Simulation summary

At the r²SCAN+rVV10 level, antipolar orthorhombic (Pbca) Hf0.5Zr0.5O2 with Ti on 6.25% of the cation sites (clamped to the polar phase's (001) plane at +2% biaxial strain, in its own lowest orientation, one quasi-random Hf15Zr15Ti2O64 cell) shows a mean net Bader charge of Ti of 2.35 e, a mean net Bader charge of Hf of 2.73 e, a mean net Bader charge of Zr of 2.69 e and a mean net Bader charge of O of -1.34 e.